Calculated properties

Ga1 N1, Sc-vacancy pair (ScGa–VGa), net spin 3 μB at charge 0 and 2 μB at charge -1 by DFT (r2SCAN) (remark: the spin is unsure; such values missed their lab check) -> ΔE_rel at q = 0, initial geometry q = -1 0.39 eV, SHR in charge state 0, from the geometry of charge state -1 9.8, effective phonon energy at charge 0, 0/-1 configuration coordinate 30 meV, ΔE_rel at q = -1, initial geometry q = 0 0.40 eV, SHR in charge state -1, from the geometry of charge state 0 9.4, effective phonon energy at charge -1, 0/-1 configuration coordinate 33 meV
pristine Ru(0001), reaction TiI4 → TiI3* + I*, 1.01 nm² cell by rev-vdW-DF2//r²SCAN+rVV10 (remark: not checked against measurements; other bonds change too) -> ΔEr for forming the adsorbed products from the non-interacting reactants -5.82 eV
bixbyite In2O3 (space group Ia-3), Ge on In's site next to N on O's site, charge +3, spin 1/2, on the In site with 6 O at a mean 2.19 Å, about C1 symmetry, nucleus: In with 6 O at 2.11 to 2.30 Å, 3.21 Å from the atom with the most spin by DD-PBE0 on HSE06 geometries (remark: the isotropic part lacks core polarization) -> Fermi contact hyperfine parameter a of ¹¹⁵In 65.5 MHz, anisotropic ¹¹⁵In hyperfine interaction constant b (A∥ = a + 2b) 7.18 MHz
α-quartz SiO₂(0001) with initially 9.7 Q2 silanols (OH groups) per nm², after 4.2 HCl per nm² have adsorbed, 1.44 nm² cell by r²SCAN+rVV10 (remark: from a provisional projection) -> initial mean ICOHP of intact Si–O backbonds, surface Si later bonded to 1 added Cl -8.92 eV, ICOHP_avg,after of retained Si–O back bonds for surface Si coordinated by 1 added Cl -8.95 eV
hydrogen-passivated Si₀.₅Ge₀.₅(100)-2×1 surface with a single H bonded to every dimer atom, etch step (*Ge)(*GeH)(*Si)SiH + H2O(g) → (*GeH)(*Si)SiH(OH) + *GeH (H2O breaking the Si-Ge back bond), at the Si that starts bonded to H at 1.49, Si at 2.36, Ge at 2.40 and Ge at 2.45 Å, whose 2.40 Å bond breaks, 1.22 nm² cell by r²SCAN+rVV10 (remark: not checked against measurements; one random arrangement of the alloy) -> energy change on adsorption of the intact reactant (negative if bound) -0.26 eV, ΔE (separated reactants → product) 0.06 eV, energy of reaction from isolated reactants to product at the most favorable site sampled 0.00 eV
*CH₃CH → *CH₂CH + *H on Al₃Ta(110) (Al-terminated) by harmonic transition-state theory on RPBE//rev-vdW-DF2 -> base-10 logarithm of the forward reaction rate constant in s⁻¹ at 200 °C 0.2, base-10 logarithm of the forward reaction rate constant in s⁻¹ at 300 °C 2.4, base-10 logarithm of the forward reaction rate constant in s⁻¹ at 400 °C 3.9, log10(k_rev/s⁻¹) at 300 °C, per site at unit coverages 8.0
an O vacancy in amorphous In-Ga-Zn oxide (In:Ga:Zn = 3:1:1), 168-atom sample no. 3 by HSE06 (relaxed in HSE06) (remark: a learned potential made the glass; not checked against measurements; the highest saddle's energy is only estimated) -> long-range migration enthalpy Em from the ground-state site, q = +2 1.48 eV
gas-phase reaction SiCl3(NHEt) → SiHCl3 + HN=CHMe by PBE0-D3(BJ) (remark: not checked against measurements) -> ΔH_298K for the reaction 172.8 kJ/mol, ΔS(298 K, 1 bar) for the reaction 157 J/(mol K)
Al3Sc (space group Pm-3m), free-standing 0.46 nm diameter [111] nanowire, 7 atoms per repeat, as Al5Sc2, 300 K, current along the wire by PBEsol on rescaled r²SCAN geometries (remark: not checked against measurements; partly reconstructed from the ideal cut; its moments gain little, and may vanish with more k-points) -> G_ball 1.40 G₀, conductance per unit cross-section in the ballistic limit 0.646 ×10¹⁵ S/m², ballistic conductance per unit area relative to bulk 1.17, conductivity relative to bulk at the same constant relaxation time 0.510
wurtzite-type ZnO(101̄0), clean surface, reaction Zn* + 2 CH3OH(g) → Zn vacancy holding 2 H + Zn(OCH3)2(g) at a top Zn atom (originally bonded to 3 O), 1.34 nm² cell by ωB97M-V//r²SCAN+rVV10 (remark: r2SCAN+rVV10 missed its lab check on which materials etch) -> overall reaction energy, normalized per atom removed 0.95 eV
rutile TiO₂ supercell (8 formula units) with 4 Zr substituting for Ti, one quasi-random cell, stress-free, space group Cm, the ideal rutile cell's axes a ≤ b by DFT (LDA) (remark: not checked against measurements; undoped rutile TiO2 comes out much too soft; includes local shifts around the defects) -> mean polar off-centring of titanium along the a axis 0.035 Å, mean Ti polar displacement along the b axis 0.035 Å, mean polar displacement Δ_Ti along c 0.016 Å
monoclinic (P21/c) HfO₂ with Al on 3.12% and Gd on 3.12% of cation sites and compensating vacancies on 1.56% of O sites, stress-free, one quasi-random Hf30AlGdO63 cell by hybrid DFT (HSE06) (remark: not checked against measurements; 4f levels left out) -> calculated band gap (counting any defect levels) 5.6 eV
amorphous In-Ga-Zn oxide (In:Ga:Zn = 1:2:1), Ga atom (bonded to 4 O; 3.43 Å from the defect) at interstitial H (charge -1; as H on metal; nearest metals In at 1.8 Å, In at 2.6 Å, In at 3.2 Å, In at 3.4 Å and Ga at 3.4 Å) by DFT (r2SCAN) (remark: such values missed their lab check; a learned potential made the glass; usually not the lowest form at this charge) -> nuclear quadrupole coupling constant C_Q of ⁷¹Ga -13.7 MHz, quadrupolar asymmetry 0.82
SiCl_ads → Cl_ads + Si_ads on the (0001) surface of cobalt by r²SCAN+rVV10//rev-vdW-DF2 (remark: not checked against measurements) -> surface reaction energy ΔE, each adsorbate in its own cell -0.19 eV
amorphous TiO2 with 4.1 OH per nm², reaction O-H* + Hf(NMe2)4 → O-Hf(NMe2)3* + HNMe2 (Hf(NMe2)4 = tetrakis(dimethylamido)hafnium) at a full inhibitor layer of trimethoxy(propyl)silane (bound by Si(nPr)(OMe)3 + H* → SiC5H13O2* + CH4O; 2.0 per nm²), less one molecule per cell,, 1.46 nm² cell by HSE06-D3(BJ)//r²SCAN+rVV10 (remark: not checked against measurements; from a constrained structure, not a true saddle; one patch of a glass that a learned potential made) -> transition-state energy referenced to the reactants at infinite separation -0.96 eV, activation energy from the adsorbed state 0.13 eV, transition-state destabilization by the inhibitor (positive if raised), inhibited minus uninhibited surface at their respective best sites 1.36 eV
hydroxylated (1̄11) surface of monoclinic HfO₂ with 2.3 terminal and 2.3 bridging OH groups per nm², C atom (in C9H21HfO3; bonded to H, O and 2 C; one of 3 alike) of the adsorbed product of the step O-H* + Hf(OiPr)4 → O-Hf(OiPr)3* + iPrOH, coverage 0.76 per nm² by HSE06 ΔSCF on r²SCAN+rVV10 geometries (remark: its lab check passed, but had no case like this; the product may have lower forms) -> C 1s binding energy (referenced to the vacuum level of the adsorbate-free surface, calibrated to one measured line) 291.89 eV
pristine Mo(110), reaction MoOF4 → MoOF3* + F*, 1.12 nm² cell by r²SCAN+rVV10 (remark: not checked against measurements) -> reaction energy from the separated reactants to the adsorbed products, with the surface annealed -4.78 eV
a-Si₃N₄ with 4.3 NH₂/nm² and 4.3 NH/nm², reaction C6H4N3* + H2 → benzotriazole + H* at a full inhibitor layer of benzotriazole (bound by benzotriazole + NH2* → C6H4N3* + NH3; 3.4 per nm²), 1.16 nm² cell, gas at 10 Pa by transition-state theory on ωB97M-V//r²SCAN+rVV10 (remark: r2SCAN+rVV10 missed its lab check on layers' densities and losses; its edge-sharing tetrahedra may be unusually reactive; one patch of a glass that a learned potential made; the loss may only thin the layer; the slab has a lower form) -> log10 of the net rate per site in s⁻¹ at 150 °C, ignoring competing reactions -27.4, log10 of the net rate per site in s⁻¹ at 250 °C, ignoring competing reactions -21.7, log10 of the net rate per site in s⁻¹ at 350 °C, ignoring competing reactions -17.9, log10 of the net rate per site in s⁻¹ at 450 °C, ignoring competing reactions -15.1
a-Ga-Zn-O (cation ratio Ga:Zn = 1:5), O atom (bonded to 4 Zn; 3.76 Å from the defect) at interstitial H (charge -1; as a hydroxyl; nearest metals Zn at 2.4 Å, Zn at 2.4 Å, Zn at 2.6 Å, Zn at 2.6 Å and Zn at 3.3 Å) by LAK on r²SCAN geometries (remark: such values missed their lab check; a learned potential made the glass; it may ionize in a larger cell; metals trap two of the electrons, and in HSE06 such forms are almost never as stable as charge +1; includes a lasting rearrangement of the glass) -> ¹⁷O C_Q 0.54 MHz
isolated Cl⁰–Y⁰ atom pair, lowest electronic state found, relative to the separate atoms by scalar-relativistic ωB97M-V (remark: not checked against measurements) -> interaction energy at a separation of 1.8 Å 0.063 eV, interaction energy at a separation of 2 Å -3.586 eV, interaction energy at a separation of 2.2 Å -5.022 eV
otherwise H-covered Si(110), band of the bend of SiH bonded to three Si (4 modes per cell) at the reacting site after the step SiH2Cl2(g) → SiH2Cl* + Cl* (at two bonded surface atoms (bare Si and bare Si)), 1.3 nm² cell by DFT-PBEsol (remark: not checked against measurements; the product may have lower forms; rough, from few k-points) -> infrared band strength per cell, summed over the two in-plane axes 980 km/mol
amorphous In-Zn oxide (In:Zn = 1:5), Zn atom (bonded to 4 O; 2.83 Å from the defect) at interstitial H (charge +1; as a hydroxyl; nearest metals Zn at 2.5 Å, Zn at 2.5 Å, Zn at 2.6 Å, Zn at 2.7 Å and Zn at 2.8 Å) by DFT (r2SCAN) (remark: not checked against measurements; a learned potential made the glass; includes a lasting rearrangement of the glass; without the cell's charged background, about 0.2 eV higher per unit of positive charge; with the core hole its sign may differ) -> Zn 1s binding energy shift in the initial-state approximation, relative to the Zn mean in the pristine film 0.17 eV, initial-state Zn 1s core-level shift (CLS) from the same atom's binding energy in the pristine structure 0.03 eV
amorphous In-Ga-Zn oxide (In:Ga:Zn = 2:2:1), O atom (of a hydroxyl; neighbours Ga at 1.96 Å (which has 5 O), In at 2.37 Å (5 O), In at 2.40 Å (6 O); H at 0.976 Å; 0.98 Å from the defect) at interstitial H (charge +1; as a hydroxyl; nearest metals Ga at 2.4 Å, In at 2.6 Å, In at 2.7 Å, In at 3.0 Å and Ga at 3.3 Å), 1 eV broadening, energy scale calibrated to ZnO's measured peak by r²SCAN with half a core hole (remark: not checked against measurements; a learned potential made the glass; includes a lasting rearrangement of the glass) -> oxygen K-edge photoabsorption cross section at peak 1 of 5 1.07 Mb, O K-edge absorption cross section at the 2nd of 5 peaks 1.18 Mb, peak absorption cross section σ_peak at the oxygen K edge (3rd peak out of 5) 0.88 Mb, σ_peak (O K-edge, peak 4 of 5) 0.73 Mb, σ_peak (O K-edge, peak 5 of 5) 0.59 Mb
In-Ga-Zn oxide (amorphous, 1:1:2 metal atomic ratio), O atom (bonded to 1 In, 1 Ga and 2 Zn at 1.90 to 2.48 Å), defect-free, quenched sample 5 by HSE06 on r²SCAN geometries (remark: such values missed their lab check; a learned potential made the glass) -> ¹⁷O C_Q 3.00 MHz